Compound	Symmetry	System	Functional	Rise of the phonon-limited resistivity with temperature at 300 K in r2SCAN, with any correction for spin-orbit coupling [% per K]
RhSn2	I4/mcm	-	Ziman's formula (on r2SCAN's electron-phonon coupling, with PBEsol's spin-orbit correction)	0.348
L12 ScIr3	Pm-3m	-	Ziman's formula (on r2SCAN's electron-phonon coupling, with PBEsol's spin-orbit correction)	0.355
Ag2CuSbTe4	I-42m	-	Ziman's formula (on r2SCAN's electron-phonon coupling, with PBEsol's spin-orbit correction)	0.341
CuZn3Te4	P-43m	-	Ziman's formula (on r2SCAN's electron-phonon coupling, with PBEsol's spin-orbit correction)	0.351
Sc5Re2C7	Cmmm	-	Ziman's formula (on r2SCAN's electron-phonon coupling, with PBEsol's spin-orbit correction)	0.470
Hf2InN	P63/mmc	-	Ziman's formula (on r2SCAN's electron-phonon coupling, with PBEsol's spin-orbit correction)	0.385
Zr2Be2Hg	P4/mbm	-	Ziman's formula (on r2SCAN's electron-phonon coupling, with PBEsol's spin-orbit correction)	0.404
Hf3Al4C6	R-3m	-	Ziman's formula (on r2SCAN's electron-phonon coupling, with PBEsol's spin-orbit correction)	0.488
Sn4P3	R-3m	-	Ziman's formula (on r2SCAN's electron-phonon coupling, with PBEsol's spin-orbit correction)	0.366
Ta2BC	R-3m	spin-orbit: if heavy	Ziman's formula (on r2SCAN's electron-phonon coupling, with PBEsol's spin-orbit correction)	0.424
ScTaC	Pmmn	-	Ziman's formula (on r2SCAN's electron-phonon coupling, with PBEsol's spin-orbit correction)	0.426
Ba2Au3Si	Imm2	spin-orbit: if heavy	Ziman's formula (on r2SCAN's electron-phonon coupling, with PBEsol's spin-orbit correction)	0.351
Zr2PtSi2	Immm	-	Ziman's formula (on r2SCAN's electron-phonon coupling, with PBEsol's spin-orbit correction)	0.384
Pt5Au4	I4/mmm	-	Ziman's formula (on r2SCAN's electron-phonon coupling, with PBEsol's spin-orbit correction)	0.345
W2NiB2	Immm	-	Ziman's formula (on r2SCAN's electron-phonon coupling, with PBEsol's spin-orbit correction)	0.417
Sn2S3	P-3m1	-	Ziman's formula (on r2SCAN's electron-phonon coupling, with PBEsol's spin-orbit correction)	0.350
Y2AuTe	Cmcm	-	Ziman's formula (on r2SCAN's electron-phonon coupling, with PBEsol's spin-orbit correction)	0.346
Sc4GeTe3	Cmmm	-	Ziman's formula (on r2SCAN's electron-phonon coupling, with PBEsol's spin-orbit correction)	0.364
TiNiIr2	Cmmm	spin-orbit: if heavy	Ziman's formula (on r2SCAN's electron-phonon coupling, with PBEsol's spin-orbit correction)	0.368
LuZr2N3	P-3m1	spin-orbit: if heavy	Ziman's formula (on r2SCAN's electron-phonon coupling, with PBEsol's spin-orbit correction)	0.434
Hf3CuO	Cmcm	-	Ziman's formula (on r2SCAN's electron-phonon coupling, with PBEsol's spin-orbit correction)	0.353
Zr4GeTe5	C2/m	-	Ziman's formula (on r2SCAN's electron-phonon coupling, with PBEsol's spin-orbit correction)	0.352
BaInSn	P3m1	spin-orbit: if heavy	Ziman's formula (on r2SCAN's electron-phonon coupling, with PBEsol's spin-orbit correction)	0.338
Ac2Cu	C2/m	-	Ziman's formula (on r2SCAN's electron-phonon coupling, with PBEsol's spin-orbit correction)	0.338
Zr10In3Sb3	P-62m	-	Ziman's formula (on r2SCAN's electron-phonon coupling, with PBEsol's spin-orbit correction)	0.353
TaMo3	Fm-3m	-	Ziman's formula (on r2SCAN's electron-phonon coupling, with PBEsol's spin-orbit correction)	0.382
Sc4SbTe3	I4/mmm	-	Ziman's formula (on r2SCAN's electron-phonon coupling, with PBEsol's spin-orbit correction)	0.353
Ti3TaC	C2/m	-	Ziman's formula (on r2SCAN's electron-phonon coupling, with PBEsol's spin-orbit correction)	0.381
Pd5CdSb	P4/mmm	-	Ziman's formula (on r2SCAN's electron-phonon coupling, with PBEsol's spin-orbit correction)	0.349
TlCu2Te2	I4/mmm	-	Ziman's formula (on r2SCAN's electron-phonon coupling, with PBEsol's spin-orbit correction)	0.340
Sc3PtAl3Ge2	P-62m	-	Ziman's formula (on r2SCAN's electron-phonon coupling, with PBEsol's spin-orbit correction)	0.375
TaMo4	I4/mmm	-	Ziman's formula (on r2SCAN's electron-phonon coupling, with PBEsol's spin-orbit correction)	0.381